r2SCAN gives WSi3O8 in C2/m (remark: doubtful: it includes the strain energy of another functional's geometry) an E_form of -2.49 eV per atom. PBEsol gives NaCaHfNbO6 in F-43m (remark: doubtful) a harmonic average of the effective mass of holes over crystal directions of 1.451 m₀. PBEsol predicts that ZrTiN2 in Cmmm (+1% biaxial strain in the (010) plane) has an atomic volume of 10.7 Å³/atom. SevenNet-l3i5 (machine-learned potential) predicts that CdMnO2 in R-3m (biaxial ε∥ = +2.4%, (0001) plane) has a strain energy of 7.929 meV per atom and a mean biaxial stress (tension positive) of 4.217 GPa. LDA predicts that hcp Ag in P63/mmc (-2% biaxial strain in the (0001) plane) (remark: without LO-TO splitting) has a maximum zone-center phonon frequency (no LO-TO splitting) of 185 cm^-1. r2SCAN predicts that HfW2MoN4 in P-3m1 (-1.5% biaxial strain in the (10-10) plane) has a DOS within ~0.2 eV of EF of 0.333 states/eV per atom, a strain energy of 10.99 meV per atom and a mean biaxial stress (tension positive) of -11.07 GPa. HSE06@PBE predicts that germanium(IV) nitride in I-43d (under an applied pressure of 15 GPa) has a calculated band gap of 4.15 eV. MACE-MPA-0 (machine-learned potential) predicts that Fe2Co2Pd in R3m has an E_form of 0.10 eV per atom. PBEsol predicts that Ga2Cu in Fm-3m has a DOS within ~0.2 eV of EF of 0.307 states/eV per atom and an average electron speed at the Fermi level of 12.45 10⁵ m/s. vdW-DF-C09 predicts that Zr2WMoS8 in P3m1 (under an applied pressure of 1 GPa) (remark: doubtful) has a DOS within ~0.4 eV of EF of 0.165 states/eV per atom. PBE predicts that InGa6Sb7 in R3m (+1% [11-20] uniaxial strain) has a mean strain normal to the load axis of -0.253 %. PBE+D3(BJ) predicts that WMoS2Se2 in P-6m2 (biaxial ε∥ = -1%, (0001) plane) has an atomic volume of 18.2 Å³/atom. PBE predicts that HfNbO4 in Pc has a mean bond length between the Nb site and its 5 nearest neighbours of 2.086 Å. r2SCAN predicts that Mg2CdZnSe4 in P4/mmm has a unit-cell parameter a of 5.502 Å, a lattice parameter c of 5.510 Å, a mass per unit volume of 5.399 g/cm³, an average nearest-neighbor distance of 2.751 Å, a shortest bond length from Se to its first coordination sphere of 2.751 Å and a distance from selenium to the furthest atom in its first coordination sphere of 2.755 Å. PET-OMat-S (machine-learned potential) gives W3MoO12 in I4mm (+0.8% uniaxial strain along [001]) an atomic volume of 14.4 Å³/atom. GFN1-xTB (tight binding) predicts that Ga5AlPAs5 in P3m1 (+0.5% [1-100] uniaxial strain) has an atomic volume of 23.4 Å³/atom.